Calculated properties

tetragonal Ca-Ir-Ga compound CaIr₂Ga₂ (I4/mmm) by DFT (r2SCAN) -> mean interband ε2 from 800 to 2500 nm 23
tetragonal Mg-Pt-Zn compound MgPtZn₂ (I4/mmm) by DFT (r2SCAN) -> mean interband ε2 from 800 to 2500 nm 11
monoclinic Y-Au-Zn compound YAu₈Zn₂ (C2/m) by DFT (r2SCAN) -> mean interband ε2 from 800 to 2500 nm 54
hexagonal Ta-V compound TaV (P6₃/mmc) by DFT (r2SCAN) -> mean interband ε2 from 800 to 2500 nm 50
Ca4Pt3Ag (R-3m) by DFT (r2SCAN) -> mean interband ε2 from 800 to 2500 nm 29
tetragonal barium tin antimonide (BaSn₂Sb₂) (I4/mmm) by r2SCAN+rVV10 -> mean interband ε2 from 800 to 2500 nm 21
orthorhombic barium iridium boride (Ba₂Ir₅B₄) (Fmmm) by DFT (r2SCAN) -> mean interband ε2 from 800 to 2500 nm 19
tetragonal Cu-Au-Zn compound Cu₂Au₄Zn (I4/mmm) by DFT (r2SCAN) -> mean interband ε2 from 800 to 2500 nm 32
monoclinic rhodium germanide (Rh₂Ge₃) (C2/m) by DFT (r2SCAN) -> mean interband ε2 from 800 to 2500 nm 23
orthorhombic Zr-Pt-Ga compound ZrPtGa₂ (Cmcm) by DFT (r2SCAN) -> mean interband ε2 from 800 to 2500 nm 22
Ba4SrAg5 (P4/mmm) by DFT (r2SCAN) -> mean interband ε2 from 800 to 2500 nm 5.2
monoclinic strontium zinc germanide (SrZn₃Ge₂) (C2/m) by DFT (r2SCAN) -> mean interband ε2 from 800 to 2500 nm 29
Y2Ru3RhSi4 (P-4m2) by DFT (r2SCAN) -> mean interband ε2 from 800 to 2500 nm 21